According to HSE06-D3(BJ)//r2SCAN+rVV10 with a ωB97M-V cluster correction, the reaction O-Sn(tBu)(NMe2)2* + NH3 → O-Sn(tBu)(NH2)(NMe2)* + HNMe2 (co-reactant's ligand exchange; following O-H* + Sn(tBu)(NMe2)3 → O-Sn(tBu)(NMe2)2* + HNMe2; the grafted Sn is bonded to one O of the surface) on OH-terminated α-cristobalite SiO2(101) with 4.9 OH nm⁻² as single silanols (A_cell = 1.63 nm²) (remark: r2SCAN+rVV10 missed its lab check on barriers; a lower path may exist) has an activation energy from the adsorbed state of 1.01 eV, an energy of the activated complex with the isolated reactants taken as zero of 0.35 eV and a backward activation energy from the adsorbed product complex of 0.77 eV.